First-principles data

Crystal  System  Method  Remark  Initial-state Ga 1s core-level binding energy shift relative to the Ga average in the defect-free film [eV]  Initial-state chemical shift of the Ga 1s XPS binding energy from the same atom's defect-free value [eV]
amorphous InGaO_x (In/Ga = 1/2)  Ga atom (bonded to 5 O; 3.37 Å from the defect) at interstitial H (charge +1; as a hydroxyl; nearest metals Ga at 2.3 Å, In at 2.7 Å, Ga at 3.1 Å, In at 3.3 Å and Ga at 3.3 Å)  r2SCAN meta-GGA  not checked against measurements; a learned potential made the glass; without the cell's charged background, about 0.2 eV higher per unit of positive charge; with the core hole its sign may differ  0.09  0.06
amorphous In-Ga oxide (In:Ga = 1:5)  Ga atom (bonded to 4 O; to 5 O without the defect; 2.47 Å from the defect) at an O vacancy holding one H (charge +1; as H on metal; the missing O was bonded to 4 Ga; nearest metals Ga at 1.9 Å, Ga at 2.1 Å, Ga at 2.5 Å, Ga at 2.7 Å and Ga at 3.0 Å)  r2SCAN meta-GGA  not checked against measurements; a learned potential made the glass; the structure isn't a minimum in HSE06; includes a lasting rearrangement of the glass; without the cell's charged background, about 0.2 eV higher per unit of positive charge; with the core hole its sign may differ  -0.18  -0.12
amorphous Ga-Zn oxide (Ga:Zn = 5:1)  Ga atom (bonded to 5 O; 3.85 Å from the defect) at an O vacancy (charge 0; the missing O was bonded to 3 Ga; nearest metals Ga at 1.5 Å, Ga at 1.6 Å, Ga at 2.2 Å, Ga at 3.1 Å and Zn at 3.5 Å)  r2SCAN meta-GGA  not checked against measurements; a learned potential made the glass; with the core hole its sign may differ  -0.37  -0.14
amorphous In-Ga oxide (In:Ga = 2:1)  Ga atom (bonded to 6 O; 3.94 Å from the defect) at an O vacancy (charge 0; the missing O was bonded to 2 In and 2 Ga; nearest metals In at 1.7 Å, Ga at 1.7 Å, In at 2.1 Å, Ga at 2.9 Å and Ga at 3.6 Å)  r2SCAN meta-GGA  not checked against measurements; a learned potential made the glass; includes a lasting rearrangement of the glass; with the core hole its sign may differ  0.04  -0.07
amorphous form of Ga2O3  Ga atom (bonded to 5 O; 2.97 Å from the defect) at interstitial H (charge -1; as a hydroxyl; nearest metals Ga at 2.4 Å, Ga at 2.4 Å, Ga at 2.5 Å, Ga at 3.0 Å and Ga at 3.2 Å)  r2SCAN meta-GGA  not checked against measurements; a learned potential made the glass; metals trap two of the electrons; without the cell's charged background, about 0.2 eV higher per unit of positive charge; with the core hole its sign may differ  0.19  0.15
non-crystalline In–Ga–Zn oxide with [In]:[Ga]:[Zn] = 1:4:1  Ga atom (bonded to 4 O; 2.89 Å from the defect) at an O vacancy holding one H (charge +1; as H on metal; the missing O was bonded to 2 Ga and 1 Zn; nearest metals Ga at 1.7 Å, Ga at 2.2 Å, Zn at 2.7 Å, Ga at 2.9 Å and Ga at 3.5 Å)  r2SCAN meta-GGA  not checked against measurements; a learned potential made the glass; without the cell's charged background, about 0.2 eV higher per unit of positive charge; with the core hole its sign may differ  -0.12  0.09
non-crystalline In–Ga–Zn oxide with [In]:[Ga]:[Zn] = 3:2:1  Ga atom (neighbours O at 1.82, 1.93, 2.00 and 2.15 Å; H at 1.62 Å; nearest metal In at 2.92 Å; 1.62 Å from the defect) at an O vacancy holding one H (charge +1; as H on metal; the missing O was bonded to 2 In, 1 Ga and 1 Zn; nearest metals Ga at 1.8 Å, Zn at 2.1 Å, In at 2.2 Å, In at 2.5 Å and In at 3.4 Å)  r2SCAN meta-GGA  not checked against measurements; a learned potential made the glass; without the cell's charged background, about 0.2 eV higher per unit of positive charge; with the core hole its sign may differ  0.25  0.14
amorphous GaZnO_x (Ga/Zn = 2/1)  Ga atom (bonded to 4 O; 2.38 Å from the defect) at interstitial H (charge +1; as a hydroxyl; nearest metals Zn at 2.3 Å, Ga at 2.4 Å, Zn at 2.5 Å, Ga at 2.7 Å and Ga at 3.2 Å)  r2SCAN meta-GGA  not checked against measurements; a learned potential made the glass; includes a lasting rearrangement of the glass; without the cell's charged background, about 0.2 eV higher per unit of positive charge; with the core hole its sign may differ  0.07  0.27
amorphous GaZnO_x (Ga/Zn = 1/2)  Ga atom (bonded to 4 O; 3.14 Å from the defect) at interstitial H (charge -1; as H on metal; nearest metals Ga at 1.6 Å, Zn at 1.7 Å, Zn at 2.8 Å, Ga at 3.1 Å and Zn at 3.4 Å)  r2SCAN meta-GGA  not checked against measurements; a learned potential made the glass; usually not the lowest form at this charge; includes a lasting rearrangement of the glass; without the cell's charged background, about 0.2 eV higher per unit of positive charge; with the core hole its sign may differ  -0.04  -0.25
amorphous InGaZnO4 (cooled at 3 K/ps)  Ga atom (bonded to 4 O; to 5 O without the defect; 2.43 Å from the defect) at an O vacancy (charge +2; the missing O was bonded to 2 Ga and 2 Zn; nearest metals Ga at 2.1 Å, Zn at 2.2 Å, Zn at 2.3 Å, Ga at 2.4 Å and In at 3.4 Å)  r2SCAN meta-GGA  not checked against measurements; a learned potential made the glass; without the cell's charged background, about 0.2 eV higher per unit of positive charge; with the core hole its sign may differ  -0.14  0.18